We ran transition-state theory on r2SCAN+rVV10 on tricarbonyl(trimethylenemethane)ruthenium adsorbed on β-Si3N4(0001) with 6.0 Si-H and 6.0 NH per nm² (1.50 nm² cell) (remark: not checked against measurements) and found that its Arrhenius activation energy for molecular desorption (250 °C) is 0.42 eV, its log10 of the prefactor of molecular desorption in s⁻¹ at 250 °C is 16.9, its lg(k_des/s⁻¹), molecular desorption, T = 150 °C is 11.9 and its lg(k_des/s⁻¹), molecular desorption, T = 250 °C is 12.9. We ran transition-state theory on HSE06-D3(BJ)//r2SCAN+rVV10 on diethylzinc adsorbed on a-HfO2 slab with 6.7 surface OH per nm² (cell footprint 1.19 nm²) (remark: not checked against measurements; one patch of a glass that a learned potential made) and found that its Arrhenius activation energy for molecular desorption (250 °C) is 1.07 eV, its lg(k_des/s⁻¹), molecular desorption, T = 150 °C is 4.4, its lg(k_des/s⁻¹), molecular desorption, T = 250 °C is 6.9, its lg(k_des/s⁻¹), molecular desorption, T = 350 °C is 8.5 and its lg(k_des/s⁻¹), molecular desorption, T = 450 °C is 9.7. When the reaction O-H* + HfCl4 → O-HfCl3* + HCl on GaN(0001) with three OH and one H2O per four surface Ga atoms (cell footprint 1.05 nm²) is calculated with HSE06-D3(BJ)//r2SCAN+rVV10 (remark: r2SCAN+rVV10 missed its lab check on barriers; a lower path may exist; other bonds change too; the polar slab has an unscreened field; the slab has a lower form), the TS energy relative to separated reactants is -1.99 eV and the maximum activation energy from any minimum along the reaction path is 0.48 eV. When H2 adsorbed on hydroxylated monoclinic ZrO2(-111), with 4.5 bridging OH per nm², carrying the product of O-H* + MoO2(acac)2 → O-MoO2(acac)* + Hacac (A = 1.33 nm², P = 10 Pa) is calculated with transition-state theory on ωB97M-V//r2SCAN+rVV10 (remark: not checked against measurements), the log₁₀ of the equilibrium fractional surface coverage of the undissociated molecule at 250 °C, reactions excluded is -7.6. When HfCl4 adsorbed on a full inhibitor layer of (dimethylamino)trimethylsilane (bound by SiMe3(NMe2) → SiC5H14N* + ½ H2; 2.2 per nm²), less one molecule per cell, on pristine Ru(10-10) (cell footprint 0.92 nm²) is calculated with transition-state theory on rev-vdW-DF2//r2SCAN+rVV10 (remark: not checked against measurements; its electronic state is in doubt; r2SCAN+rVV10's magnetism here may be an artefact; with estimated vibrations), the Arrhenius activation energy for molecular desorption (250 °C) is 3.17 eV, the lg(k_des/s⁻¹), molecular desorption, T = 150 °C is -19.9, the lg(k_des/s⁻¹), molecular desorption, T = 250 °C is -12.7 and the lg(k_des/s⁻¹), molecular desorption, T = 350 °C is -7.8. When WF6 adsorbed on a full inhibitor layer of acetic acid (bound by AcOH → C2H3O2* + ½ H2; 7.4 per nm²) on bare W(110) (1.48 nm² cell) is calculated with rev-vdW-DF2//r2SCAN+rVV10 (remark: not checked against measurements; the adsorbed precursor is ionized, so this holds only at about one per cell), the energy of molecular adsorption, with negative values meaning bound is -0.88 eV. When the reaction [C4H7O]* + Mo(CO)6 → [C4H7O]Mo(CO)5* + CO at a full inhibitor layer of butanal (bound by butanal → C4H7O* + ½ H2; 5.6 per nm²) on TiN(100) (clean surface) (A = 1.78 nm², P = 10 Pa) is calculated with transition-state theory on rev-vdW-DF2//r2SCAN+rVV10 (remark: not checked against measurements; an unconfirmed saddle; with estimated vibrations), the Arrhenius activation energy at 250 °C, relative to the adsorbed state is 2.81 eV, the lg(k/s⁻¹) for the reaction starting from the adsorbed state, 250 °C is -16.4, the log10 of the reverse rate constant in s⁻¹ at 250 °C is 8.8 and the log10 of the reactive uptake coefficient at 250 °C is -29.7. We ran optB88-vdW//r2SCAN+rVV10 on the reaction Mn(iPr-amd)2 → C16H33MnN4* + H* (by C-H scission; Mn(iPr-amd)2 = bis(N,N'-diisopropylacetamidinato)manganese) on bare Cu(111) (1.48 nm² cell) (remark: r2SCAN+rVV10 missed its lab check on barriers; crowded by its periodic images) and found that its TS energy relative to separated reactants is -1.07 eV. When the reaction Ru(acac)2(CO)2 → Ru(acac)2(CO)* + CO (Ru(acac)2(CO)2 = bis(acetylacetonato)dicarbonylruthenium) on a-TiO2 slab with 4.1 surface OH per nm² (cell footprint 1.46 nm²) is calculated with r2SCAN+rVV10 (remark: not checked against measurements; one patch of a glass that a learned potential made), the ΔE_rxn (separated reactants → adsorbed products) is -0.51 eV, the E(separated products) − E(separated reactants) is -0.33 eV and the byproduct desorption energy, E_des is 0.18 eV. We ran r2SCAN+rVV10 on the reaction MoOCl3* + H2 → MoHOCl2* + HCl on AlN(0001) terminated by 75% Al-NH2 and 25% Al-NH3, following the surface step N-H(s) + MoOCl4 → N-MoOCl3(s) + HCl (cell footprint 1.00 nm²) (remark: not checked against measurements; the polar slab has an unscreened field; the precursor's own reaction is doubtful) and found that its ΔE_rxn (separated reactants → adsorbed products) is 0.44 eV, its E(separated products) − E(separated reactants) is 0.88 eV and its byproduct desorption energy, E_des is 0.44 eV. When the reaction Ru(EtCp)(dmpd) → C14H19Ru* + H* (by C-H scission; Ru(EtCp)(dmpd) = (2,4-dimethylpentadienyl)(ethylcyclopentadienyl)ruthenium) on pristine Mo(110) (A = 1.12 nm², P = 10 Pa) is calculated with transition-state theory on rev-vdW-DF2//r2SCAN+rVV10 (remark: this method missed its lab check on sticking probabilities; a lower path may exist; assumes that the H is carried off; crowded by its periodic images; the adsorbed molecule has a nearly broken bond), the log10 of the site-normalized net reaction rate in s⁻¹ at 150 °C, with competing channels neglected is 4.2, the log10 of the site-normalized net reaction rate in s⁻¹ at 250 °C, with competing channels neglected is 4.1, the log10 of the site-normalized net reaction rate in s⁻¹ at 350 °C, with competing channels neglected is 4.1 and the log10 of the site-normalized net reaction rate in s⁻¹ at 450 °C, with competing channels neglected is 4.1. When MoO2Cl2 adsorbed on bare NiSi(010), in the setting Pnma, whose b is the shortest axis (1.13 nm² cell) is calculated with transition-state theory on optB88-vdW//r2SCAN+rVV10 (remark: not checked against measurements; a structure isn't fully relaxed; includes a rearrangement of the surface; the adsorbed molecule has a nearly broken bond; the slab has a lower form), the Arrhenius activation energy for molecular desorption (250 °C) is 2.88 eV, the lg(k_des/s⁻¹), molecular desorption, T = 150 °C is -16.6, the lg(k_des/s⁻¹), molecular desorption, T = 250 °C is -10.0, the lg(k_des/s⁻¹), molecular desorption, T = 350 °C is -5.5 and the lg(k_des/s⁻¹), molecular desorption, T = 450 °C is -2.3. When the reaction O-H* + SiMe2Cl2 → O-SiMe2Cl* + HCl (SiMe2Cl2 = dichlorodimethylsilane) on a-Al2O3 slab with 7.2 surface OH per nm² (A = 1.11 nm², P = 10 Pa) is calculated with transition-state theory on HSE06-D3(BJ)//r2SCAN+rVV10 (remark: r2SCAN+rVV10 missed its lab check on sticking probabilities; a lower path may exist; an adduct forms first, over the path's highest saddle; one patch of a glass that a learned potential made; the slab has a lower form), the log10 of the reactive uptake coefficient at 250 °C is -3.1. We ran transition-state theory on ωB97M-V//r2SCAN+rVV10 on the reaction [C4H10O2Si]H* + Ru(EtCp)2 → [C4H10O2Si]Ru(EtCp)* + EtCpH (Ru(EtCp)2 = bis(ethylcyclopentadienyl)ruthenium) at a full inhibitor layer of butyltrihydroxysilane (bound by Si(nBu)(OH)3 + H* → SiC4H11O2* + H2O; 2.8 per nm²), less one molecule per cell, on a-SiO2 slab with 4.1 surface OH per nm² (A = 1.45 nm², P = 10 Pa) (remark: not checked against measurements; one patch of a glass that a learned potential made; the separated products may be too high; the slab has a lower form; with estimated vibrations) and found that its base-10 logarithm of the product desorption rate constant in s⁻¹ at 250 °C is 6.9. We ran transition-state theory on rev-vdW-DF2//r2SCAN+rVV10 on the reaction Mo(C6H6)2 → Mo(C6H6)* + C6H6* on clean c-TaN(100), distorted (A = 1.54 nm², P = 10 Pa) (remark: this method missed its lab check on sticking probabilities; a lower, reacted state exists; a structure isn't fully relaxed; from a constrained structure, not a true saddle; its electronic state is in doubt; the ideal slab's distortion is peculiar to this cell; with estimated vibrations) and found that its Arrhenius activation energy at 250 °C, relative to the adsorbed state is 0.05 eV, its lg(k/s⁻¹) for the reaction starting from the adsorbed state, 250 °C is 11.4 and its log10 of the reactive uptake coefficient at 250 °C is 0.0. We ran transition-state theory on optB88-vdW//r2SCAN+rVV10 (no better than guessing on published processes) on the initial uptake of tetraisopropoxohafnium with no inhibitor on pristine Cu(111) compared to a-SiO2 with a surface OH density of 4.1 per nm² (precursor pressure at the surface 10 Pa) (remark: r2SCAN+rVV10 missed its lab check on sticking probabilities; first steps on ideal surfaces, not a film's selectivity; one patch of a glass that a learned potential made; the slab has a lower form; this approach missed its lab check on selectivity; uptake on Cu(111) may be too high) and found that its log10 of the uptake rate ratio of Cu(111) to SiO2 at 250 °C is -0.1 and its log10 of the uptake rate ratio of Cu(111) to SiO2 at 350 °C is -0.8.